| crystal | space group | functional | heat of formation [eV per atom] |
|---|---|---|---|
| Tl$_2$Pb$_3$O$_4$ | C2/c | r²SCAN | -1.0 |
| MnCu$_3$ | Pm$\bar{3}$m | r²SCAN | 0.0 |